Relaxed structures from a DFT study of AlCl2 adsorbed on Al/Cu-terminated θ-CuAl2(101)

They can include metastable forms and reference structures, such as a clean host or a free molecule. Learned potentials proposed many of the starting structures, and made any amorphous part.

A slab (Al49Cl2Cu24), relaxed in rev-vdW-DF2 with the first 30 atoms held:
75
Lattice="12.0884 0 0 -3.0221 11.6434 0 0 0 22.5" pbc="T T F"
Al 3.979 2.763 6
Al 10.023 2.763 6
Al 0.957 6.644 6
Al 7.001 6.644 6
Al -2.065 10.525 6
Al 3.979 10.525 6
Cu 0 1.254 6.348
Cu 6.044 1.254 6.348
Cu 3.022 5.135 6.348
Cu 9.066 5.135 6.348
Cu 0 9.016 6.348
Cu 6.044 9.016 6.348
Al 0.957 3.626 6.696
Al 7.001 3.626 6.696
Al 3.979 7.507 6.696
Al 10.023 7.507 6.696
Al 0.957 11.388 6.696
Al 7.001 11.388 6.696
Al 2.065 1.235 7.896
Al 8.11 1.235 7.896
Al -0.957 5.116 7.896
Al 5.088 5.116 7.896
Al 2.065 8.997 7.896
Al 8.11 8.997 7.896
Cu 3.022 3.607 8.244
Cu 9.066 3.607 8.244
Cu 0 7.488 8.244
Cu 6.044 7.488 8.244
Cu 3.022 11.369 8.244
Cu 9.066 11.369 8.244
Al 5.078 2.089 8.588
Al 11.112 2.08 8.587
Al 2.04 5.955 8.579
Al 8.09 5.953 8.589
Al -0.967 9.85 8.601
Al 5.061 9.846 8.591
Al 0.965 3.559 9.74
Al 3.986 7.444 9.733
Al 10.016 7.45 9.737
Al 0.973 11.355 9.744
Al 7.018 3.567 9.764
Al 7.014 11.328 9.758
Cu 3.012 2.047 10.149
Cu 9.057 2.042 10.146
Cu 6.047 5.926 10.145
Cu 9.048 9.806 10.139
Cu -0.02 5.936 10.164
Cu 2.996 9.806 10.158
Al 0.962 0.498 10.504
Al 7.008 0.493 10.518
Al 4.025 4.361 10.502
Al 10.019 4.394 10.528
Al 7.025 8.248 10.507
Al 0.951 8.267 10.466
Al 5.058 2.003 11.646
Al 2.052 5.844 11.575
Al 5.061 9.755 11.621
Al 11.086 1.998 11.652
Al 8.11 5.892 11.679
Al -1.028 9.753 11.67
Cu 3.033 0.438 12.027
Cu 9.095 0.418 12.031
Cu 0.014 4.311 12.001
Cu 6.093 4.315 12.044
Cu 3.054 8.16 12.01
Cu 9.092 8.185 12.024
Al 1.653 2.53 12.339
Al 7.727 2.52 12.346
Al 4.742 6.415 12.336
Al 1.631 10.278 12.288
Al -1.201 6.564 12.38
Al 7.716 10.27 12.356
Al 2.008 8.27 14.124
Cl 0.088 7.199 14.552
Cl 2.993 8.502 15.983

A slab (Al49Cl2Cu24), relaxed in rev-vdW-DF2 with the first 30 atoms held:
75
Lattice="12.0884 0 0 -3.0221 11.6434 0 0 0 22.5" pbc="T T F"
Al 3.979 2.763 6
Al 10.023 2.763 6
Al 0.957 6.644 6
Al 7.001 6.644 6
Al -2.065 10.525 6
Al 3.979 10.525 6
Cu 0 1.254 6.348
Cu 6.044 1.254 6.348
Cu 3.022 5.135 6.348
Cu 9.066 5.135 6.348
Cu 0 9.016 6.348
Cu 6.044 9.016 6.348
Al 0.957 3.626 6.696
Al 7.001 3.626 6.696
Al 3.979 7.507 6.696
Al 10.023 7.507 6.696
Al 0.957 11.388 6.696
Al 7.001 11.388 6.696
Al 2.065 1.235 7.896
Al 8.11 1.235 7.896
Al -0.957 5.116 7.896
Al 5.088 5.116 7.896
Al 2.065 8.997 7.896
Al 8.11 8.997 7.896
Cu 3.022 3.607 8.244
Cu 9.066 3.607 8.244
Cu 0 7.488 8.244
Cu 6.044 7.488 8.244
Cu 3.022 11.369 8.244
Cu 9.066 11.369 8.244
Al 5.063 2.074 8.579
Al 11.112 2.072 8.588
Al 2.055 5.969 8.601
Al 8.084 5.965 8.591
Al -0.976 9.842 8.587
Al 5.078 9.852 8.589
Al 0.949 3.569 9.737
Al 7.008 3.563 9.732
Al 3.996 7.474 9.745
Al 0.965 11.321 9.74
Al 10.036 7.446 9.758
Al 7.018 11.33 9.765
Cu 9.069 2.045 10.146
Cu -0.018 5.925 10.139
Cu 3.012 9.81 10.149
Cu 9.057 9.804 10.146
Cu 3.002 2.055 10.164
Cu 6.019 5.925 10.158
Al 0.952 0.513 10.528
Al 7.047 0.48 10.503
Al 3.974 4.385 10.466
Al 10.047 4.367 10.508
Al 0.963 8.26 10.504
Al 7.008 8.256 10.518
Al 5.073 1.963 11.577
Al 8.083 5.875 11.621
Al 5.058 9.765 11.646
Al 11.132 2.011 11.68
Al 1.994 5.872 11.67
Al -1.002 9.76 11.651
Cu 3.035 0.429 12
Cu 9.114 0.434 12.044
Cu 0.025 4.303 12.024
Cu 6.077 4.278 12.008
Cu 3.033 8.2 12.027
Cu 9.095 8.181 12.031
Al 7.763 2.535 12.336
Al 4.654 6.398 12.288
Al 1.652 10.292 12.339
Al 7.729 10.284 12.346
Al 1.822 2.683 12.381
Al -1.351 6.389 12.355
Al 5.03 4.39 14.121
Cl 3.108 3.316 14.547
Cl 6.011 4.619 15.985

A slab (Al49Cl2Cu24), relaxed in rev-vdW-DF2 with the first 30 atoms held:
75
Lattice="12.0884 0 0 -3.0221 11.6434 0 0 0 22.5" pbc="T T F"
Al 3.979 2.763 6
Al 10.023 2.763 6
Al 0.957 6.644 6
Al 7.001 6.644 6
Al -2.065 10.525 6
Al 3.979 10.525 6
Cu 0 1.254 6.348
Cu 6.044 1.254 6.348
Cu 3.022 5.135 6.348
Cu 9.066 5.135 6.348
Cu 0 9.016 6.348
Cu 6.044 9.016 6.348
Al 0.957 3.626 6.696
Al 7.001 3.626 6.696
Al 3.979 7.507 6.696
Al 10.023 7.507 6.696
Al 0.957 11.388 6.696
Al 7.001 11.388 6.696
Al 2.065 1.235 7.896
Al 8.11 1.235 7.896
Al -0.957 5.116 7.896
Al 5.088 5.116 7.896
Al 2.065 8.997 7.896
Al 8.11 8.997 7.896
Cu 3.022 3.607 8.244
Cu 9.066 3.607 8.244
Cu 0 7.488 8.244
Cu 6.044 7.488 8.244
Cu 3.022 11.369 8.244
Cu 9.066 11.369 8.244
Al 5.068 2.072 8.588
Al 11.107 2.074 8.579
Al 2.039 5.965 8.59
Al 8.1 5.969 8.601
Al 5.069 9.842 8.587
Al -0.966 9.852 8.589
Al 0.964 3.562 9.733
Al 6.994 3.568 9.738
Al 10.04 7.473 9.744
Al 7.009 11.321 9.741
Al 3.992 7.446 9.758
Al 0.974 11.329 9.764
Cu 3.025 2.045 10.146
Cu 6.027 5.925 10.139
Cu 3.013 9.804 10.146
Cu 9.056 9.809 10.149
Cu 9.047 2.055 10.164
Cu -0.025 5.925 10.158
Al 1.004 0.48 10.502
Al 6.997 0.513 10.528
Al 4.003 4.367 10.508
Al 10.018 4.385 10.466
Al 0.964 8.256 10.518
Al 7.007 8.26 10.504
Al 11.118 1.963 11.575
Al 2.039 5.874 11.62
Al -0.986 9.765 11.646
Al 5.088 2.011 11.679
Al 8.039 5.871 11.67
Al 5.043 9.76 11.652
Cu 3.071 0.434 12.044
Cu 9.08 0.43 12.002
Cu 0.033 4.279 12.009
Cu 6.071 4.303 12.024
Cu 3.051 8.181 12.031
Cu 9.078 8.2 12.027
Al 1.719 2.534 12.336
Al -1.391 6.397 12.289
Al 1.684 10.282 12.347
Al 7.697 10.292 12.339
Al 7.866 2.682 12.381
Al 4.694 6.388 12.356
Al -1.006 4.391 14.126
Cl 9.163 3.322 14.554
Cl -0.015 4.623 15.982

A slab (Al49Cl2Cu24), relaxed in rev-vdW-DF2 with the first 30 atoms held:
75
Lattice="12.0884 0 0 -3.0221 11.6434 0 0 0 22.5" pbc="T T F"
Al 3.979 2.763 6
Al 10.023 2.763 6
Al 0.957 6.644 6
Al 7.001 6.644 6
Al -2.065 10.525 6
Al 3.979 10.525 6
Cu 0 1.254 6.348
Cu 6.044 1.254 6.348
Cu 3.022 5.135 6.348
Cu 9.066 5.135 6.348
Cu 0 9.016 6.348
Cu 6.044 9.016 6.348
Al 0.957 3.626 6.696
Al 7.001 3.626 6.696
Al 3.979 7.507 6.696
Al 10.023 7.507 6.696
Al 0.957 11.388 6.696
Al 7.001 11.388 6.696
Al 2.065 1.235 7.896
Al 8.11 1.235 7.896
Al -0.957 5.116 7.896
Al 5.088 5.116 7.896
Al 2.065 8.997 7.896
Al 8.11 8.997 7.896
Cu 3.022 3.607 8.244
Cu 9.066 3.607 8.244
Cu 0 7.488 8.244
Cu 6.044 7.488 8.244
Cu 3.022 11.369 8.244
Cu 9.066 11.369 8.244
Al 5.056 2.077 8.57
Al 11.117 2.086 8.591
Al 2.065 5.962 8.613
Al 8.077 5.957 8.591
Al -0.981 9.846 8.582
Al 5.079 9.859 8.568
Al 7.013 3.546 9.716
Al 3.995 7.492 9.748
Al 0.963 11.338 9.743
Al 0.969 3.558 9.764
Al 10.031 7.443 9.751
Al 7.023 11.33 9.761
Cu 9.055 2.035 10.142
Cu -0.014 5.924 10.148
Cu 2.994 9.813 10.126
Cu 9.062 9.799 10.143
Cu 3.001 2.028 10.154
Cu 6.019 5.934 10.18
Al 0.962 0.485 10.507
Al 7.002 0.489 10.508
Al 3.973 4.336 10.502
Al 10.044 4.359 10.502
Al 0.95 8.27 10.488
Al 7.027 8.253 10.49
Al 2.006 5.871 11.646
Al 8.078 5.853 11.627
Al 5.068 9.793 11.554
Al 5.038 1.96 11.65
Al 11.089 1.995 11.657
Al -1.019 9.749 11.662
Cu 3.029 0.412 12.04
Cu 9.102 0.427 12.034
Cu 6.073 4.243 11.956
Cu 0.023 4.303 12.037
Cu 3.019 8.21 12.021
Cu 9.081 8.172 12.028
Al 7.709 2.494 12.341
Al 4.644 6.342 12.27
Al -1.363 6.388 12.344
Al 1.625 10.256 12.334
Al 1.651 2.501 12.352
Al 7.716 10.266 12.354
Al 4.152 8.79 13.989
Cl 5.341 6.867 14.506
Cl 4.09 9.948 15.755

A slab (Al49Cl2Cu24), relaxed in rev-vdW-DF2 with the first 30 atoms held:
75
Lattice="12.0884 0 0 -3.0221 11.6434 0 0 0 22.5" pbc="T T F"
Al 3.979 2.763 6
Al 10.023 2.763 6
Al 0.957 6.644 6
Al 7.001 6.644 6
Al -2.065 10.525 6
Al 3.979 10.525 6
Cu 0 1.254 6.348
Cu 6.044 1.254 6.348
Cu 3.022 5.135 6.348
Cu 9.066 5.135 6.348
Cu 0 9.016 6.348
Cu 6.044 9.016 6.348
Al 0.957 3.626 6.696
Al 7.001 3.626 6.696
Al 3.979 7.507 6.696
Al 10.023 7.507 6.696
Al 0.957 11.388 6.696
Al 7.001 11.388 6.696
Al 2.065 1.235 7.896
Al 8.11 1.235 7.896
Al -0.957 5.116 7.896
Al 5.088 5.116 7.896
Al 2.065 8.997 7.896
Al 8.11 8.997 7.896
Cu 3.022 3.607 8.244
Cu 9.066 3.607 8.244
Cu 0 7.488 8.244
Cu 6.044 7.488 8.244
Cu 3.022 11.369 8.244
Cu 9.066 11.369 8.244
Al 5.068 2.072 8.589
Al 11.107 2.074 8.579
Al 2.039 5.964 8.591
Al 8.1 5.969 8.601
Al 5.068 9.842 8.587
Al -0.966 9.852 8.588
Al 0.964 3.562 9.734
Al 6.994 3.569 9.737
Al 10.04 7.473 9.744
Al 7.009 11.321 9.74
Al 3.991 7.446 9.758
Al 0.974 11.329 9.764
Cu 3.025 2.045 10.145
Cu 6.026 5.925 10.139
Cu 3.013 9.804 10.146
Cu 9.056 9.809 10.149
Cu 9.046 2.055 10.164
Cu -0.026 5.925 10.159
Al 1.004 0.479 10.502
Al 6.997 0.512 10.528
Al 4.002 4.367 10.507
Al 10.017 4.385 10.466
Al 0.964 8.255 10.518
Al 7.007 8.26 10.504
Al 11.118 1.962 11.574
Al 2.038 5.874 11.621
Al -0.986 9.765 11.646
Al 5.088 2.011 11.679
Al 8.038 5.871 11.67
Al 5.042 9.76 11.652
Cu 3.071 0.434 12.044
Cu 9.08 0.429 12.001
Cu 0.032 4.278 12.011
Cu 6.069 4.303 12.024
Cu 3.051 8.18 12.031
Cu 9.078 8.2 12.027
Al 1.719 2.534 12.337
Al -1.392 6.396 12.288
Al 1.683 10.282 12.346
Al 7.697 10.292 12.339
Al 7.864 2.682 12.379
Al 4.694 6.389 12.355
Al -1.016 4.388 14.124
Cl 9.152 3.315 14.549
Cl -0.039 4.623 15.988

A slab (Al49Cl2Cu24), relaxed in rev-vdW-DF2 with the first 30 atoms held:
75
Lattice="12.0884 0 0 -3.0221 11.6434 0 0 0 22.5" pbc="T T F"
Al 3.979 2.763 6
Al 10.023 2.763 6
Al 0.957 6.644 6
Al 7.001 6.644 6
Al -2.065 10.525 6
Al 3.979 10.525 6
Cu 0 1.254 6.348
Cu 6.044 1.254 6.348
Cu 3.022 5.135 6.348
Cu 9.066 5.135 6.348
Cu 0 9.016 6.348
Cu 6.044 9.016 6.348
Al 0.957 3.626 6.696
Al 7.001 3.626 6.696
Al 3.979 7.507 6.696
Al 10.023 7.507 6.696
Al 0.957 11.388 6.696
Al 7.001 11.388 6.696
Al 2.065 1.235 7.896
Al 8.11 1.235 7.896
Al -0.957 5.116 7.896
Al 5.088 5.116 7.896
Al 2.065 8.997 7.896
Al 8.11 8.997 7.896
Cu 3.022 3.607 8.244
Cu 9.066 3.607 8.244
Cu 0 7.488 8.244
Cu 6.044 7.488 8.244
Cu 3.022 11.369 8.244
Cu 9.066 11.369 8.244
Al 5.078 2.088 8.601
Al 11.105 2.083 8.591
Al 2.046 5.961 8.587
Al 8.1 5.97 8.588
Al -0.976 9.834 8.589
Al 5.062 9.837 8.579
Al 7.018 3.592 9.745
Al 3.987 7.44 9.74
Al 0.95 11.331 9.737
Al 7.008 11.324 9.733
Al 0.97 3.565 9.758
Al 10.04 7.448 9.764
Cu 3.004 2.044 10.139
Cu -0.008 5.923 10.146
Cu 6.035 5.928 10.149
Cu 9.071 9.807 10.145
Cu 9.04 2.044 10.159
Cu 3.003 9.818 10.165
Al 0.981 0.486 10.507
Al 6.995 0.505 10.466
Al 3.985 4.379 10.504
Al 10.03 4.374 10.518
Al 7.049 8.242 10.502
Al 0.953 8.275 10.528
Al 11.105 1.993 11.621
Al 8.081 5.884 11.646
Al 5.075 9.724 11.573
Al 5.016 1.991 11.67
Al 2.021 5.879 11.652
Al -0.955 9.774 11.68
Cu 3.048 0.423 12.023
Cu 9.099 0.397 12.009
Cu 0.029 4.299 12.031
Cu 6.056 4.319 12.027
Cu 3.037 8.192 12.001
Cu 9.116 8.196 12.044
Al 7.675 2.515 12.29
Al -1.338 6.401 12.346
Al 4.676 6.411 12.339
Al 7.765 10.297 12.336
Al 1.672 2.507 12.355
Al 1.825 10.449 12.381
Al 8.047 0.5 14.12
Cl 3.1 11.069 14.542
Cl 9.019 0.716 15.988
